Calculated properties

rev-vdW-DF2//r2SCAN+rVV10 predicts that the reaction Cl(g) → Cl(surface) on GaAs(110) surface carrying 13.3 adsorbed chlorine atoms per nm², with no adsorbates beforehand (cell area 1.35 nm²) (remark: r2SCAN+rVV10 missed its lab check on metals; a rebuilt layer, which a real surface needn't reach) has an average reaction energy from zero to this coverage of -2.94 eV.
HSE06-D3//r2SCAN+rVV10 predicts that trisilylamine adsorbed on bare bixbyite Y2O3(111) (coverage 0.52 per nm², reacted: split into Si2NH6 (on Y) and SiH3 (on O), 1 Si-N bond opened) (remark: not checked against measurements; other products may be lower) has an energy change on reactive adsorption of the gas-phase molecule (negative if exothermic) of -3.03 eV.
r2SCAN+rVV10 predicts that polar orthorhombic Hf0.75Zr0.25O2 with Ti substituting for 6.25% of the cations (stress-free, single Hf23Zr7Ti2O64 special quasirandom structure, collective polarization reversal through the nonpolar tetragonal intermediate) (remark: not checked against measurements) has a ferroelectric switching barrier of 67.2 meV per formula unit, an energy of the switched state relative to the initial state, with the dopant sites unchanged of 1.4 meV per formula unit and a ½ΔP on switching, c-axis component of 54.0 μC/cm².
r2SCAN on HSE06 geometries gives the H_i–Mg_B complex in h-boron nitride (P63/mmc, no. 194) (at the measured lattice, charge +1, spin 1/2, about C1 symmetry, nucleus: N with 3 B at 1.44 to 1.45 Å, 2.42 Å from the atom with the most spin) a ¹⁴N nuclear quadrupole coupling constant of 0.32 MHz and a Voronoi atomic spin population ρ of 0.043 electrons.
harmonic transition-state theory on r2SCAN+rVV10//rev-vdW-DF2 gives the reaction Ir(CH2CHCHCH2)(Cp)* → Ir(CH2CHCCH2)(Cp)* + H* on Ir(211) precovered with 7.7 CO per nm² (A = 1.82 nm²) (remark: the same calculation in rev-vdW-DF2 missed its lab check on clean surfaces' barriers; may be too fast, as any rise to the separated fragments isn't counted) a log10 of the forward rate coefficient in s⁻¹ at 200 °C of 5.1, a log10 of the forward rate coefficient in s⁻¹ at 300 °C of 6.5, a log10 of the forward rate coefficient in s⁻¹ at 400 °C of 7.6 and a log10 of the reactive sticking coefficient at 300 °C, neglecting site blocking by the layer of 0.0.
r²SCAN predicts that an extra lanthanum atom in a borosilicate glass with four B to 15 Si atoms (+1 charge state, Fermi level at the middle of the gap, averaged over supercells using the most stable site in each) (remark: not checked against measurements; the glass is a bond-switching model) has a dissolution energy relative to bulk La of -1.40 eV and an E_sol vs. isolated La atom of -5.33 eV.
r²SCAN gives an In atom (neighbours O at 2.08, 2.08, 2.16 and 2.29 Å; H at 1.81 Å; nearest metal In at 2.99 Å; 1.81 Å from the defect) at an O vacancy with one H 2.7 Å away (charge 0; as H on metal; the missing O was bonded to 3 In; the metals nearest to the vacant site are In at 1.7 Å, Zn at 2.4 Å, In at 2.5 Å, Zn at 2.5 Å and Zn at 3.2 Å) in amorphous InZnO_x (In/Zn = 2/1) (remark: a learned potential made the glass; the structure isn't a minimum in HSE06; it may ionize in a larger cell; this form is never the stable one in HSE06) a site-projected s spin magnetisation (PAW sphere) of -0.005 electrons, a p component of the local spin magnetization in the PAW sphere of 0.002 electrons and a d-orbital spin population in the atom's PAW sphere of 0.011 electrons.
r²SCAN predicts that a W_Al center in wurtzite aluminium nitride (P63mc, no. 186) (overall spin moment 1 μB when the defect charge is +2, 2 μB when it is +1) (remark: such energies were too low in their lab check) has a photon energy of vertical emission on electron capture at charge +2, if radiative of 2.38 eV, a vertical optical ionization energy, electron to the conduction band, initial charge state +1 of 3.88 eV, a vertical emission energy for radiative hole capture at charge state +1 of 1.03 eV and a vertical photoionisation energy for hole release from charge state +2 of 2.52 eV.